crystal & space group & system & theory & remark & total magnetic moment per cell [Bohr magnetons] & maximum site-projected spin moment [Bohr magnetons] \\
\hline
Ba2SiO4 & P21/m & B substituting for Si, 1 in 8 & PBEsol & - & 1 & 0.334 \\
InAl4BAs6 & P3m1 & Ti substituting for In, 1 in 4 & r2SCAN & doubtful: the moment doesn't fit the electron count, so bands are partly filled on this k-mesh & 0.778 & 0.636 \\
RaSrS2 & R-3m & As substituting for S, 1 in 14 & r2SCAN & - & 0.995 & 0.340 \\
CaTiGeO$_5$ & C2/c & Ta substituting for Ti, 1 in 4 & r²SCAN+D3(BJ)-ATM & - & 1 & 0.368 \\
Cs$_2$IrOCl$_5$ & Cmcm & F substituting for O, 1 in 4 & LDA & - & 6.991 & 0.920 \\
chalcopyrite AgInS$_2$ & I$\bar{4}$2d & Rh substituting for Ag, 12.5% Rh & SCAN+rVV10 & - & 2.074 & 1.394 \\
Cu$_2$CdGeSe$_3$Te & Cm & Bi substituting for Te, 1 in 4 & optPBE-vdW & doubtful: the moment doesn't fit the electron count, so bands are partly filled on this k-mesh & 0.501 & 0.097 \\
RbKAg$_2$Te$_2$ & P$\bar{3}$m1 & Pb substituting for Ag, 1 in 8 & r²SCAN+rVV10 & - & 1 & 0.344 \\